Simulation summary

| Compound | Symmetry | Case | Functional | VBM depth below vacuum (semi-local functional) [eV] | EA (semi-local DFT) [eV] |
|---|---|---|---|---|---|
| gamma-SnF₂ (1 0 1) | P4₁2₁2, No. 92 | against: Si | r2SCAN+rVV10 | 5.98 | 2.37 |
| InGaS₃ (0 1 0) | Cmc2₁, No. 36 | - | r2SCAN+rVV10 | 6.87 | 4.53 |
| FrSbO3 | R-3 | (0001) surface | r2SCAN+rVV10 | 4.06 | 1.08 |
| AlAsO₃ (0001) | R3̄, No. 148 | - | r2SCAN+rVV10 | 6.04 | 1.82 |
| PbZrMo2S6 | P63/mcm | (0001) surface | r²SCAN | 3.92 | 3.26 |
| alpha-Hg₂MoO₄ (0 1 0) | - | - | r2SCAN+rVV10 | 6.73 | 4.83 |
| SbO(AsO₄) | P2₁2₁2₁, No. 19 | (0 1 0) surface plane, atoms: as cut | r2SCAN+rVV10 | 8.57 | 5.66 |
| Li₄TiS₄ (0 0 1) | I222, No. 23 | - | r2SCAN+rVV10 | 5.51 | 2.78 |
| Ba₂Ca₂Bi₂O (0 0 1) | I4/mmm, No. 139 | - | r2SCAN+rVV10 | 2.83 | 2.19 |
| CuAlTe₂ (0 0 1) | P4̄m2, No. 115 | - | r2SCAN+rVV10 | 4.59 | 3.32 |
| BiICl₂ (0 0 1) | C2/m, No. 12 | against: InP | r2SCAN+rVV10 | 7.05 | 4.20 |
| Tl₅Se₂Br (0 0 1) | I4/mcm, No. 140 | - | r2SCAN+rVV10 | 4.16 | 3.75 |
| Pb2LaO3I | Pmma | (001) surface | r2SCAN+rVV10 | 4.49 | 1.92 |
| Li₂SrSnS₄ (0 0 1) | I4̄2m, No. 121 | - | r2SCAN+rVV10 | 5.70 | 2.74 |
| ZrNF (0 0 1) | P4/nmm, No. 129 | - | r2SCAN+rVV10 | 8.07 | 6.02 |
| CdGa2Se2S2 | Fmm2 | (111) surface | r2SCAN+rVV10 | 6.04 | 4.57 |
| NaBiTeO₆ (0001) | P312, No. 149 | - | r2SCAN+rVV10 | 6.96 | 5.09 |
| B2SeS | C2/m | (100) surface | r2SCAN+rVV10 | 5.14 | 3.05 |
| RaWS₄ (1 0 0) | I4̄, No. 82 | - | r2SCAN+rVV10 | 6.36 | 4.35 |
| rhombohedral YOCl (0001) | - | - | r2SCAN+rVV10 | 8.23 | 3.48 |
| Li₂PbZnO₄ (1 1 1) | P2/m, No. 10 | - | r2SCAN+rVV10 | 5.56 | 4.05 |
| Cs₂Ba₂Mg₃(CO₃)₆ (0001) | R3̄, No. 148 | - | r2SCAN+rVV10 | 2.52 | -1.68 |
| Ga2AlI5 | P21/c | (010) surface, against: Si | r²SCAN | 6.06 | 2.97 |
| Be3Te2Se | Cmc21 | (100) surface | r²SCAN | 5.53 | 2.68 |
| Ba4Bi2O | I4/mmm | (001) surface | r2SCAN+rVV10 | 3.57 | 2.72 |
| HfZr2Ir3Sb3 | Imm2 | (010) surface | r2SCAN+rVV10 | 4.39 | 2.68 |
| ZnAl₂Se₄ (1 0 0) | I4̄, No. 82 | - | r2SCAN+rVV10 | 7.05 | 4.06 |
| ilmenite-type TlSbO₃ (0001) | - | - | r2SCAN+rVV10 | 5.30 | 2.55 |
| BeInGaTe₄ (1 0 2) | I4̄, No. 82 | - | r2SCAN+rVV10 | 5.35 | 4.13 |
| GaNbN2 | R3m | (11-20) surface | r2SCAN+rVV10 | 3.76 | 3.44 |
| TlAlS₂ (1 0 0) | C2/c, No. 15 | - | r²SCAN | 6.34 | 3.84 |
| TlBi(PO₄)₂ (0 0 1) | I4̄, No. 82 | - | r2SCAN+rVV10 | 7.73 | 6.11 |